Simulation summary

At the DFT-r2SCAN level, polar orthorhombic ZrO2 (space group 29) with cation-site Y at 6.25% and compensating O vacancies on 1.56% of the O sublattice (Zr30Y2O63 SQS supercell, one configuration, matched to the polar phase's (001) plane at +1% biaxial strain, own lowest-energy orientation) (remark: not checked against measurements) shows a min(apc, bpc, cpc) of 5.066 Å, an intermediate pseudocubic lattice parameter of 5.138 Å and a longest pseudocubic lattice parameter of 5.349 Å.

At the DFT-r2SCAN level, chlorine at the coincidence-lattice interface between the (111) face of Cu and the (0001) face of Ru (0.72 nm² of interface per solute atom, supercell with 13:12 surface cells, rotation angle 16.1°, in-plane strains in Ru of -2.7% and -2.7%) (remark: not checked against measurements; an idealized interface, with no sites tried inside the Ru) shows a ΔE_seg for the most stable segregation site, bulk Cu substitutional reference (negative = attractive) of -0.47 eV.

According to DFT-r2SCAN, glide on (111) with slip vector 1/2[1-10] in AlSb (F-43m) (shuffle set, p = 2×10²⁰ cm⁻³) (remark: not checked against measurements) has an unstable stacking energy, atoms relaxed only perpendicular to the fault plane of 1001 mJ/m², a normalized displacement at the GSFE curve maximum, with atoms relaxed only normal to the fault plane of 0.5 and a τ_max (relaxed only along the normal) of 7.88 GPa.

According to DFT-r2SCAN, the antiphase domain boundary on (110) in AlCo (Pm-3m) (shift vector 1/2[1-11], laterally offset from the ideal fault structure) (remark: this method missed its lab check) has a fault energy per unit area of 1241 mJ/m².

At the rev-vdW-DF2 level, solid Ba(C12H26O6)(hfac)2 (C12H26O6 has SMILES COCCOCCOCCOCCOCCOC) (molecular crystal, sp. gr. C2/c, Z(primitive) = 4) shows a mean r(Ba–O) of 2.832 Å, a shortest intermolecular fluorine–hydrogen contact distance of 2.34 Å, a shortest intermolecular oxygen–hydrogen contact distance of 2.43 Å and an intermolecular d_min(H···H) of 2.17 Å.

According to DFT-r2SCAN, an O atom (bonded to 2 Ga and 2 Zn at 1.82 to 2.09 Å) in InGaZnO4 (amorphous, low density, 5.53 g/cm³) (pristine structure from quench run 3) (remark: such values missed their lab check; a learned potential made the glass; the sign means little, as η is near 1) has a ¹⁷O NMR quadrupolar coupling parameter C_Q of -2.69 MHz and a quadrupolar asymmetry parameter ηQ of 0.99.

According to ωB97M(2)//PBE0-D3(BJ), the gas-phase reaction CH3C(CH2)NCH2 → CH3CCH + CH2NH (remark: not checked against measurements) has an enthalpy of reaction at 298 K of 142.5 kJ/mol.

According to r²SCAN on HSE06 geometries, a complex of a F interstitial and a F interstitial (F_i–F_i) in quartz (O2Si) (P3221) (charge -1, spin 1/2, about C1 symmetry, nucleus: O with 2 Si at 1.63 to 1.75 Å, 2.25 Å from the atom with the most spin) (remark: this charge is never the stable one; HSE06, which gave the structure, may spread the hole too far) has an electric quadrupole interaction constant eQV_zz/h of O-17 of 5.80 MHz and an integrated spin magnetization in the atom's Voronoi volume of 0.360 electrons.

At the DFT-r2SCAN level, La on Al's site in a stack of amorphous Al2O3 between W(110) electrodes with 6.2 more O per nm² (2.9 Å from the electrode's outer plane at interface 1, at a site bonded to 4 O, 8.8×10¹³ per cm²) (remark: one site in one model; includes a wider rearrangement of the stack; not checked against measurements) shows a formation energy at the electrode's Fermi level (against double hcp La and fcc Al) of 0.14 eV.

According to HSE06 on r²SCAN geometries, an O atom (bonded to 3 In; 2.91 Å from the defect) at an O vacancy (charge +2; the missing O was bonded to 4 In; nearest metals In at 2.3 Å, In at 2.5 Å, In at 2.6 Å, In at 2.7 Å and Zn at 3.2 Å) in amorphous In-Zn mixed oxide with a molar In-to-Zn ratio of 5:1 (remark: such values missed their lab check; a learned potential made the glass) has a ¹⁷O NMR quadrupolar coupling parameter C_Q of 4.72 MHz.

According to RPBE ΔSCF on r²SCAN+rVV10 geometries, a surface Ti atom (bonded to 6 Si, and to O of the adsorbate; 0.2 Å below the adsorbate-free surface's top heavy atom) beside reacted O2 (split into 2 × O (on Si and Ti)) on pristine (001) facet of C54-type TiSi2 (adsorption density 0.64 nm⁻²) (remark: its lab check passed, but had no case like this; the thin slab distorts; the surface is metastable, as it has a lower form; other products may be lower) has a Ti 2p3/2 binding energy shift relative to the substrate peak of 0.20 eV.

At the r²SCAN+rVV10 level, adsorbed CH2F2 on bare Ru(0001) (0.99 intact molecules per nm²) (remark: this method missed its lab check) shows an E_ads (negative for stable adsorption) of -0.36 eV.